r2SCAN-D4//ωB97X-D3(BJ) run on the gas-phase protolysis SiClI2CH3 + HI → SiClI3 + CH4 (remark: the same calculation in ωB97M-V missed its lab check on activation energies) finished: activation enthalpy at 298 K (from separated reactants, singlet path) = 196.6 kJ/mol